{"compound": "Rb2Au6SnSi", "space_group": "R3m", "method": "PBEsol", "remark": "doubtful: two programs disagree under PBEsol", "optical constant n at 193 nm": 1.027}
{"compound": "InPS3", "space_group": "Immm", "method": "PBEsol", "optical constant n at 193 nm": 1.760, "k (193 nm)": 1.825, "polarization-averaged long-wavelength refractive index": 2.893}
{"compound": "Pd5PbP", "space_group": "P4/mmm", "method": "r2SCAN", "remark": "doubtful: two programs disagree under PBEsol", "optical constant n at 193 nm": 1.534}
{"compound": "NaHSe", "space_group": "Cc", "method": "PBEsol", "optical constant n at 193 nm": 2.165, "k (193 nm)": 1.014, "polarization-averaged long-wavelength refractive index": 1.735}
{"compound": "BiF3", "space_group": "P63/mmc", "system": "at 10 GPa", "method": "r2SCAN", "remark": "doubtful: two programs disagree under PBEsol", "optical constant n at 193 nm": 3.131, "experimental value": "BiF3 (cubic, Fm-3m) at ambient pressure: refractive index 1.74 (at 589 nm)"}
{"compound": "CdHfF6", "space_group": "P4/mmm", "system": "-1.5% biaxial strain in the (001) plane", "method": "r2SCAN", "optical constant n at 193 nm": 1.628, "k (193 nm)": 0.157}
{"compound": "CuYS2", "space_group": "P-4m2", "method": "PBEsol", "optical constant n at 193 nm": 2.007, "k (193 nm)": 1.729, "polarization-averaged long-wavelength refractive index": 2.766}
{"compound": "Pd3Pb", "space_group": "Pm-3m", "method": "PBEsol", "remark": "doubtful: two programs disagree under PBEsol", "optical constant n at 193 nm": 1.279}